DFT results

crystal; symmetry; theory; ρ × λ (worst axis) [×10⁻¹⁶ Ω m²]; current spin polarization [%]
Na₂Ni₂TiS₄; C2/m; r²SCAN; 146; -30